Calculated properties

ordered Ba0.5Sr0.25Ca0.25TiO3 in I4/mmm, no. 139
functional: rigid-ion Morse (force field)
remark: doubtful: the cell and its end members may not have kept one structure
energy of mixing from BaSrTi2O6 and BaCaTi2O6 in the P4/mmm structure: 0.844 meV/atom